Crystal, Symmetry, Case, Method, Remark, Result
Janus SnSSe, #156, "two-dimensional structure, N = 3 layers", PET-MAD-S 1.6+D3(BJ) (machine-learned potential), -, cleavage energy 0.31 J/m²
H2 K1 Na1 Se2, #6, -, PBE, -, average electron effective mass 0.32 m0
Y2O2Se (yttrium oxyselenide), #164, "(11-20) surface plane, film thickness 3.8 Å", PBE, -, surface energy 0.88 J/m²
CrO2 (chromium(IV) oxide), -, "(001)-oriented film, around 7 Å in thickness", r2SCAN, -, magnetization M 0.67 μ_B/atom
tetragonal yttrium oxide chloride, #129, "yttrium-site barium, 1-in-8 replacement", r2SCAN, -, total spin moment per cell 1 μB; maximum atom-resolved spin moment 0.125 μB
V2TaTiC4, P2/c, -, LDA, -, density of states within about 0.4 eV of the Fermi energy 0.431 states/eV per atom
eta2-AlCu, #12, "(100) surface plane, film thickness 6.0 Å", PBE, -, mean distance to the closest neighbouring atom 2.443 Å; slab thickness d between the centres of the outermost atoms 4.717 Å; minimum nearest-neighbour distance 2.408 Å
C1 Ge3, #160, "neutral carbon-on-germanium antisite defect (next to 3 C), cell size N_atoms = 28", r2SCAN, -, mean radial displacement of the defect's first coordination shell (positive outward) -0.450 Å; maximum atomic displacement in the host lattice 0.454 Å
B1 Cu2 Ga1 S4, #82, "(100) surface plane, film thickness 12.7 Å", PBEsol, -, mean distance to the closest neighbouring atom 2.030 Å; slab thickness d between the centres of the outermost atoms 12.84 Å; minimum nearest-neighbour distance 1.801 Å
Al1 Cu1 Ni1, #107, -, r2SCAN, doubtful: it includes the strain energy of another functional's geometry, formation energy from the elements -0.35 eV per atom
Cd3 Mg1 O6 Zn2, #157, "(10-10) surface plane, film thickness 5.1 Å", r2SCAN, -, conduction band minimum below the vacuum level 4.27 eV
Ru4GeSi3, R3, "In substituting for Ge, 1 in 4", revTPSS, doubtful: it includes the strain energy of another functional's geometry, substitution energy E_sub 1.76 eV